DFT results

1. Zn0.125Cd0.875Te/Hg0.125Cd0.4375Mg0.4375Se0.25Te0.75 on Zn0.25Cd0.75Te(001): HSE06 + SOC electron barrier from the first layer into the second -0.0845 eV, hole barrier from the first layer into the second 0.335 eV, computed first layer's gap 1.30 eV, computed second layer's gap 1.55 eV
2. Zn0.1875Cd0.8125Se/Cd0.5Mg0.5S0.5Se0.5 on InP(001): HSE06 + SOC electron barrier from the first layer into the second 0.524 eV, hole barrier from the first layer into the second 0.671 eV, computed first layer's gap 1.46 eV, computed second layer's gap 2.65 eV
3. β-Al0.5In0.5GaO3/β-Al0.5In0.25Ga1.25O3 heterojunction (substrate: β-Ga2O3(001)): a dielectric-dependent hybrid + SOC electron barrier from the first layer into the second 0.206 eV, computed first layer's gap 4.81 eV, computed second layer's gap 5.16 eV
4. InGaAs (68.75% In)/In0.1875Al0.125Ga0.6875As heterojunction (substrate: In0.5Al0.5As(001)): HSE06 + SOC electron barrier from the first layer into the second 0.334 eV, hole barrier from the first layer into the second 0.0280 eV, computed first layer's gap 0.479 eV, computed second layer's gap 0.842 eV
5. In0.75Ga0.25As0.9375Sb0.0625/In0.4375Al0.375Ga0.1875As0.75Sb0.25 on In0.75Ga0.25As0.9375Sb0.0625(001): HSE06 + SOC electron barrier from the first layer into the second 0.544 eV, hole barrier from the first layer into the second -0.0509 eV, computed first layer's gap 0.322 eV, computed second layer's gap 0.816 eV
6. InAs/In0.8125Al0.1875As on InAs(001): HSE06 + SOC electron barrier from the first layer into the second 0.240 eV, hole barrier from the first layer into the second 0.0493 eV, computed first layer's gap 0.300 eV, computed second layer's gap 0.589 eV
7. InAlP (31.25% In)/GaAsP (18.75% P) heterojunction (substrate: In0.3125Al0.6875P(001)): HSE06 + SOC electron barrier from the first layer into the second 0.158 eV, hole barrier from the first layer into the second -0.773 eV, computed first layer's gap 2.19 eV, computed second layer's gap 1.57 eV
8. β-(In0.125Ga0.875)2O3/β-Al0.5In0.5GaO3 heterojunction (substrate: β-(In0.125Ga0.875)2O3(010)): a dielectric-dependent hybrid + SOC electron barrier from the first layer into the second 0.157 eV, computed first layer's gap 4.75 eV, computed second layer's gap 4.69 eV
9. Al0.75Ga0.25Sb/In0.9375Al0.0625As on GaSb(110): HSE06 + SOC electron barrier from the first layer into the second -1.36 eV, hole barrier from the first layer into the second 0.358 eV, computed first layer's gap 1.34 eV, computed second layer's gap 0.334 eV
10. ZnCdTe (12.5% Zn)/CdMgTe (93.75% Cd) heterojunction (substrate: Zn0.25Cd0.75Te(001)): HSE06 + SOC electron barrier from the first layer into the second 0.0163 eV, hole barrier from the first layer into the second 0.0285 eV, computed first layer's gap 1.30 eV, computed second layer's gap 1.35 eV
11. GaAs/Al0.125Ga0.875As0.75P0.25 heterojunction (substrate: GaAs(110)): HSE06 + SOC electron barrier from the first layer into the second 0.152 eV, hole barrier from the first layer into the second 0.153 eV, computed first layer's gap 1.30 eV, computed second layer's gap 1.61 eV
12. In0.4375Al0.5625As/In0.9375Al0.0625P on In0.9375Al0.0625P(110): HSE06 + SOC electron barrier from the first layer into the second -0.230 eV, hole barrier from the first layer into the second 0.192 eV, computed first layer's gap 1.56 eV, computed second layer's gap 1.52 eV
13. In0.625Al0.375P/Ge on AlAs0.875Sb0.125(110): HSE06 + SOC (remark: this method failed a lab check: barrier for electrons) electron barrier from the first layer into the second -0.513 eV
14. InAsP (18.75% P)/InAlAs (18.75% In) heterojunction (substrate: InP(001)): HSE06 + SOC electron barrier from the first layer into the second 0.858 eV, hole barrier from the first layer into the second 0.384 eV, computed first layer's gap 0.511 eV, computed second layer's gap 1.75 eV
15. In0.0625Al0.75Ga0.1875N/InAlN (6.25% In) heterojunction (substrate: AlN(0001)): HSE06 + SOC electron barrier from the first layer into the second 0.287 eV, computed first layer's gap 4.45 eV, computed second layer's gap 4.97 eV
16. InGaSb (43.75% In)/InAlSb (87.5% In) heterojunction (substrate: In0.25Al0.75Sb(001)): HSE06 + SOC electron barrier from the first layer into the second 0.166 eV, hole barrier from the first layer into the second -0.0599 eV, computed first layer's gap 0.256 eV, computed second layer's gap 0.362 eV
17. InAlAs (6.25% In)/InGaP (87.5% In) heterojunction (substrate: InP(001)): HSE06 + SOC electron barrier from the first layer into the second -0.368 eV, hole barrier from the first layer into the second 0.0539 eV, computed first layer's gap 1.66 eV, computed second layer's gap 1.35 eV
18. InAlAs (6.25% In)/ZnMgSe (93.75% Zn) heterojunction (substrate: GaAs(110)): HSE06 + SOC (remark: this method failed a lab check: barrier for electrons) electron barrier from the first layer into the second -0.180 eV
19. InGaAs (50% In)/InAsP (81.25% P) heterojunction (substrate: InP(001)): HSE06 + SOC electron barrier from the first layer into the second 0.204 eV, hole barrier from the first layer into the second 0.310 eV, computed first layer's gap 0.652 eV, computed second layer's gap 1.17 eV
20. CdSeTe (87.5% Te)/Hg0.5Mg0.5S0.125Se0.125Te0.75 heterojunction (substrate: CdTe(001)): HSE06 + SOC electron barrier from the first layer into the second -0.165 eV, hole barrier from the first layer into the second 0.0581 eV, computed first layer's gap 1.14 eV, computed second layer's gap 1.03 eV
21. Ge/SiGe (68.75% Ge) heterojunction (substrate: Si0.25Ge0.75(110)): HSE06 + SOC electron barrier from the first layer into the second 0.00537 eV, hole barrier from the first layer into the second 0.305 eV, computed first layer's gap 0.646 eV, computed second layer's gap 0.956 eV
22. MgSe/ZnS0.375Te0.625 on InP(001): HSE06 + SOC electron barrier from the first layer into the second -0.180 eV, hole barrier from the first layer into the second -1.49 eV, computed first layer's gap 3.52 eV, computed second layer's gap 1.85 eV
23. GaSb/Al0.125Ga0.875As0.125Sb0.875 heterojunction (substrate: InAs(001)): HSE06 + SOC electron barrier from the first layer into the second -0.0688 eV, hole barrier from the first layer into the second 0.107 eV, computed first layer's gap 0.610 eV, computed second layer's gap 0.648 eV
24. In0.6875Al0.1875Ga0.125P/Al0.8125Ga0.1875P0.75Sb0.25 on GaAs(001): HSE06 + SOC electron barrier from the first layer into the second -0.182 eV, hole barrier from the first layer into the second -0.253 eV, computed first layer's gap 1.96 eV, computed second layer's gap 1.53 eV